Formula  Case  Method  Remark  Stable charge state q at EF = EV (Si0.75Ge0.25) [e]  Most stable defect charge when the Fermi energy is at the bottom of the Si0.75Ge0.25 conduction band [e]
N on Si's site near the interface of pseudomorphic Si0.75Ge0.25 on Si(001)  3.1 angstroms inside the Si0.75Ge0.25 from interface 1  TASK  one site in one model; shallow levels aren't counted  0.00  -1